[DD-RSH-CAM] CdTe, magnesium-on-cadmium substitution: dNN(Mg–Te) at q = 0 = 2.76 Å, magnesium displacement from the lattice site in the 0 charge state = 0.03 Å